According to HSE06, As$_{Sn}$ (site 1 of 4) in Ge$_{3}$Sn$_{2}$ (space group Cm, #8) (substitution level 1/12) has a density of states N(E) averaged over approximately E$_{F}$ ± 0.4 eV of 0.135 states/eV per atom.
According to HSE03, Cu$_{Mg}$ (13-fold site) in CoMg$_{6}$Sn$_{2}$ (space group P$\bar{6}$2m, #189) (substitution level 1/18) has a density of states N(E) averaged over approximately E$_{F}$ ± 0.4 eV of 0.307 states/eV per atom.
According to r²SCAN, V$_{Al}^{0}$ in AlZn$_{7}$ (space group C2/m, #12) (32-atom supercell) has a density of states N(E) averaged over approximately E$_{F}$ ± 0.4 eV of 0.299 states/eV per atom.
At the HSE06 level, Al$_{2}$CoRu (space group P4/mmm, #123) shows a density of states N(E) averaged over approximately E$_{F}$ ± 0.4 eV of 0.232 states/eV per atom.
At the r²SCAN level, Ce$_{Ti}$ (6-fold site) in ε-OTi (x_Ce = 11.1%) (remark: doubtful: the average over energy may be far from the value at the Fermi level itself, and can even change the other way) shows a density of states N(E) averaged over approximately E$_{F}$ ± 0.4 eV of 0.461 states/eV per atom.
According to vdW-DF-C09, Ni$_{Cu}$ in BaCu$_{2}$Si (space group R$\bar{3}$m, #166) (substitution level 1/16) has a density of states N(E) averaged over approximately E$_{F}$ ± 0.4 eV of 0.459 states/eV per atom.
At the LDA level, Heusler InMgNi$_{2}$ shows a density of states N(E) averaged over approximately E$_{F}$ ± 0.4 eV of 0.594 states/eV per atom.
At the SG4 level, CoPTe (space group Pmn2$_{1}$, #31) shows a density of states N(E) averaged over approximately E$_{F}$ ± 0.4 eV of 0.295 states/eV per atom.
According to PBEsol, Ge$_{3}$Mn$_{4}$Rh$_{4}$Ru$_{4}$Si (space group P$\bar{4}$3m, #215) has a density of states N(E) averaged over approximately E$_{F}$ ± 0.4 eV of 0.536 states/eV per atom, a spin polarization near the Fermi level of 86.37 %, a largest local magnetic moment (spin contribution) of 3.432 μ_B and an alloy formation enthalpy from the F$\bar{4}$3m parent compounds MnRuRhGe and MnRuRhSi of -0.022 meV atom⁻¹.
At the LDA level, Y$_{Hf}$ in C$_{2}$HfNb$_{2}$ (space group C2/m, #12) (substitution level 1/7) shows a density of states N(E) averaged over approximately E$_{F}$ ± 0.4 eV of 0.365 states/eV per atom.
At the r²SCAN+D3(BJ)-ATM level, Ge$_{3}$OZr$_{5}$ (space group P6$_{3}$/mcm, #193) shows a density of states N(E) averaged over approximately E$_{F}$ ± 0.4 eV of 0.405 states/eV per atom.
At the r²SCAN+rVV10 level, Ga$_{Sn}$ (site 2 of 2) in PtSe$_{8}$Sn$_{2}$Ta (space group P3m1, #156) (x_Ga = 12.5%) shows a density of states N(E) averaged over approximately E$_{F}$ ± 0.4 eV of 0.275 states/eV per atom.
According to HISS, Br substituting for S in TiS (space group P-6m2) (1 in 18) has a density of states N(E) averaged over approximately E$_{F}$ ± 0.4 eV of 0.159 states/eV per atom.
At the MN15-L level, GeHfPt (space group P31m, #157) shows a density of states N(E) averaged over approximately E$_{F}$ ± 0.4 eV of 0.380 states/eV per atom.
At the PBEsol level, Pt$_{9}$Ti$_{2}$Zr (space group P4/mmm, #123) (remark: doubtful: the average over energy may be far from the value at the Fermi level itself, and can even change the other way) shows a density of states N(E) averaged over approximately E$_{F}$ ± 0.4 eV of 0.564 states/eV per atom.
At the HSE06 level, Sn$_{Rh}^{0}$ (site 1 of 3) in Ga$_{3}$Rh$_{4}$SnSr$_{2}$ (space group P$\bar{4}$m2, #115) (30-atom supercell) shows a density of states N(E) averaged over approximately E$_{F}$ ± 0.4 eV of 0.389 states/eV per atom.